formula, case, theory, remark, result
gaseous GaMe3(OMe2), name: (dimethyl ether)trimethylgallium, ωB97M-V without VV10//ωB97X-D3(BJ), -, dipole moment 3.54 D
gaseous TaCl5(PH3), name: pentachloro(phosphine)tantalum, ωB97M-V without VV10//ωB97X-D3(BJ), -, dipole moment 3.77 D
"F–Na pair (neutral atoms, isolated)", "lowest-lying state found, taken as positive with the positive pole at Na", scalar-relativistic r²SCAN, -, μ(R = 0.8 Å) -3.43 D; μ(R = 0.9 Å) -3.70 D; μ(R = 1 Å) -1.62 D; μ(R = 1.1 Å) 1.80 D; μ(R = 1.2 Å) 4.59 D; μ(R = 1.3 Å) 5.52 D
gaseous Ru(Me-amd)2, "name: bis(N,N'-dimethylacetamidinato)ruthenium", ωB97M-V without VV10//ωB97X-D3(BJ), -, dipole moment 0.01 D
gaseous GaEt3(PH3), -, PBE0-D3(BJ), -, dipole moment 2.53 D; HOMO eigenvalue -6.47 eV; calculated E_gap (HOMO-LUMO) 5.95 eV; ZPE 577.1 kJ mol⁻¹; standard molar entropy S°_m(298 K) 518 J/(mol K); harmonic wavenumber of the strongest infrared band 3018 1/cm
gaseous Sc(iPr-amd)3, "iPr-amd: N,N'-diisopropylacetamidinato", PBE0-D3(BJ), -, dipole moment 0.26 D; HOMO eigenvalue -5.31 eV; calculated E_gap (HOMO-LUMO) 5.06 eV; ZPE 1926.1 kJ mol⁻¹; standard molar entropy S°_m(298 K) 969 J/(mol K); harmonic wavenumber of the strongest infrared band 1579 1/cm
"Co–Pt pair (neutral atoms, isolated)", "lowest-lying state found, taken as positive with the positive pole at Pt", scalar-relativistic r²SCAN, -, μ(R = 0.35 Å) 0.17 D; μ(R = 0.4 Å) 1.98 D; μ(R = 0.45 Å) 3.05 D; μ(R = 0.5 Å) 3.78 D; μ(R = 0.6 Å) 0.73 D; μ(R = 0.7 Å) 0.22 D
gaseous Hf(OEt)4, -, PBE0-D3(BJ), -, dipole moment 0.65 D; HOMO eigenvalue -7.37 eV; calculated E_gap (HOMO-LUMO) 7.11 eV; ZPE 733.5 kJ mol⁻¹; standard molar entropy S°_m(298 K) 653 J/(mol K); harmonic wavenumber of the strongest infrared band 1215 1/cm
gaseous Mo(OH)2Br2, -, ωB97X-D3(BJ), -, dipole moment 1.82 D
gaseous Sr(OEt)2, -, PBE0-D3(BJ), -, dipole moment 4.34 D; HOMO eigenvalue -6.19 eV; calculated E_gap (HOMO-LUMO) 4.85 eV; ZPE 361.1 kJ mol⁻¹; standard molar entropy S°_m(298 K) 456 J/(mol K); harmonic wavenumber of the strongest infrared band 1193 1/cm
"He–Zr pair (neutral atoms, isolated)", "lowest-lying state found, taken as positive with the positive pole at Zr", scalar-relativistic r²SCAN, -, μ(R = 0.7 Å) 1.86 D; μ(R = 0.8 Å) 2.04 D; μ(R = 0.9 Å) 1.96 D; μ(R = 1 Å) 1.66 D; μ(R = 1.1 Å) 1.20 D; μ(R = 1.2 Å) 0.94 D
gaseous ZrCpCl, name: chloro(cyclopentadienyl)zirconium, ωB97M-V without VV10//ωB97X-D3(BJ), -, dipole moment 3.52 D
gaseous ReCp(C2H4)(CO)2, -, PBE0-D3(BJ), -, dipole moment 4.31 D; HOMO eigenvalue -6.25 eV; calculated E_gap (HOMO-LUMO) 5.78 eV; ZPE 412.8 kJ mol⁻¹; standard molar entropy S°_m(298 K) 449 J/(mol K); harmonic wavenumber of the strongest infrared band 2018 1/cm
gaseous PbMe4, -, PBE0-D3(BJ), -, dipole moment 0.00 D; HOMO eigenvalue -7.32 eV; calculated E_gap (HOMO-LUMO) 6.85 eV; ZPE 374.9 kJ mol⁻¹; standard molar entropy S°_m(298 K) 417 J/(mol K); harmonic wavenumber of the strongest infrared band 774 1/cm
gaseous Ir(cyclo[CH2CH2CHCHCH2CHCHCH])(MeCp), -, ωB97X-D3(BJ), -, dipole moment 1.47 D
"gaseous ZrC17H35NO5, the monomer of Zr2(C8H14NO2)2(OiPr)6 (C8H14NO2 has SMILES COCCN=C(C)C=C(C)[O-])", "from the crystal with space group P-1, 1 formula unit per primitive cell", rev-vdW-DF2, -, dipole moment 4.61 D
gaseous [BCl2(NH2)]2, -, PBE0-D3(BJ), -, dipole moment 0.02 D; HOMO eigenvalue -8.66 eV; calculated E_gap (HOMO-LUMO) 8.10 eV; ZPE 192.7 kJ mol⁻¹; standard molar entropy S°_m(298 K) 385 J/(mol K); harmonic wavenumber of the strongest infrared band 1106 1/cm
gaseous RuH(O)3(BH2O), -, ωB97X-D3(BJ), "a species has a lower, rearranged form", dipole moment 1.22 D
gaseous SiH2(CH3)2, -, ωB97X-D3(BJ), -, dipole moment 0.83 D
"gaseous ZnC7H16O, the monomer of Zn4(OCH2tBu)4(Et)4", "from the crystal with space group P42/n, 2 formula units per primitive cell", rev-vdW-DF2, -, dipole moment 1.66 D
gaseous SiH3(NC4H8), NC4H8: pyrrolidino, PBE0-D3(BJ), -, dipole moment 1.23 D; HOMO eigenvalue -6.40 eV; calculated E_gap (HOMO-LUMO) 6.17 eV; ZPE 378.9 kJ mol⁻¹; standard molar entropy S°_m(298 K) 353 J/(mol K); harmonic wavenumber of the strongest infrared band 959 1/cm
gaseous Zn4(dmae)4(Et)4, "from the crystal with space group P21/c, 4 formula units per primitive cell, an ordered model of a disordered crystal", rev-vdW-DF2, -, dipole moment 0.06 D; mean Zn-O bond length 2.009 Å; mean Zn-C bond length 1.980 Å; mean Zn-N bond length 2.256 Å
"S–Ru pair (neutral atoms, isolated)", "lowest-lying state found, taken as positive with the positive pole at Ru", scalar-relativistic r²SCAN, -, μ(R = 0.25 Å) -0.56 D; μ(R = 0.3 Å) -0.97 D; μ(R = 0.35 Å) -2.16 D; μ(R = 0.4 Å) -2.20 D; μ(R = 0.45 Å) -2.14 D; μ(R = 0.5 Å) -0.01 D
gaseous [LuEt3]2, -, PBE0-D3(BJ), -, dipole moment 0.55 D; HOMO eigenvalue -5.74 eV; calculated E_gap (HOMO-LUMO) 5.29 eV; ZPE 990.7 kJ mol⁻¹; standard molar entropy S°_m(298 K) 759 J/(mol K); harmonic wavenumber of the strongest infrared band 3062 1/cm
gaseous RhH(SiHCl2)(acac)(cod), "acac: acetylacetonate, cod: 1,5-cyclooctadiene", ωB97X-D3(BJ), -, dipole moment 5.35 D
"P–Br pair (neutral atoms, isolated)", "lowest-lying state found, taken as positive with the positive pole at Br", scalar-relativistic r²SCAN, -, μ(R = 0.2 Å) 1.95 D; μ(R = 0.25 Å) -1.63 D; μ(R = 0.3 Å) -2.43 D; μ(R = 0.35 Å) -0.39 D; μ(R = 0.4 Å) -0.28 D; μ(R = 0.45 Å) -0.24 D
gaseous MoO2(SiHCl2)F, -, ωB97X-D3(BJ), "a species has a lower, rearranged form", dipole moment 0.84 D
gaseous AsMe2(NHtBu), -, PBE0-D3(BJ), -, dipole moment 1.12 D; HOMO eigenvalue -6.48 eV; calculated E_gap (HOMO-LUMO) 6.26 eV; ZPE 557.0 kJ mol⁻¹; standard molar entropy S°_m(298 K) 448 J/(mol K); harmonic wavenumber of the strongest infrared band 1259 1/cm
gaseous NbBr4, name: niobium tetrabromide, ωB97M-V without VV10//ωB97X-D3(BJ), -, dipole moment 0.00 D
gaseous SiH3(NHMe), name: (methylamino)silane, ωB97M-V without VV10//ωB97X-D3(BJ), -, dipole moment 1.24 D
gaseous MoOCl2, -, ωB97X-D3(BJ), -, dipole moment 0.26 D
"Y–Hg pair (neutral atoms, isolated)", "lowest-lying state found, taken as positive with the positive pole at Hg", scalar-relativistic r²SCAN, -, μ(R = 0.8 Å) -6.16 D; μ(R = 0.9 Å) -6.20 D; μ(R = 1 Å) -6.60 D; μ(R = 1.1 Å) -7.12 D; μ(R = 1.2 Å) -1.66 D; μ(R = 1.3 Å) -2.19 D